Calculated properties

RhPtMo6 in No. 200 by vdW-DF-C09 → DOS near E_F (about ±0.2 eV) 1.176 states/eV per atom